DFT results

V3N in P-6m2, at the lattice parameters of Mn3N / HLE17 / density of states N(E) averaged over approximately E_F ± 0.2 eV 1.247 states/eV per atom / average band velocity magnitude at E_F 1.936 10⁵ m/s
GeBiS in C2/m / r2SCAN+rVV10 / lattice constant a 14.73 Å / unit-cell edge length b 3.343 Å / lattice parameter c 7.131 Å / crystal density 6.456 g/cm^3 / mean nearest-neighbour distance 2.425 Å / lattice parameter β (conventional cell) 113.2 degrees
RhFeP2 in P21/m / PET-OMat-S (machine-learned potential) / frequency of the lowest Γ-point optical mode (negative values denote imaginary frequencies) 109.4 cm^-1
ZrNi2P2 in I4/mmm / MS-PBEl / density of states N(E) averaged over approximately E_F ± 0.2 eV 0.326 states/eV per atom
W2Zr2Se3Te5 in P3m1, at the lattice parameters of W2Mo2Se3Te5 / rev-vdW-DF2 / calculated band-gap energy 0.00 eV
Fe6Si3N2 in R-3m, under 6 GPa pressure / GGA-PBEsol / net magnetization 0.34 μB per atom
AsFCl2 in Cm / rev-vdW-DF2 / hole effective mass m_h* harmonically averaged over directions 1.670 m_0 / VRH shear modulus G 4.90 GPa / VRH Young's modulus 12.42 GPa / VRH Poisson's ratio 0.268
Ta4VPd in Amm2 / r²SCAN / longest Ta bond length in the first coordination shell 3.356 Å